Calculated properties

| Formula | Symmetry | Functional | Mean Fermi velocity [10⁵ m/s] |
|---|---|---|---|
| ordered Si0.5Sn0.25Ge0.25 | C2/m, No. 12 | r2SCAN | 9.173 |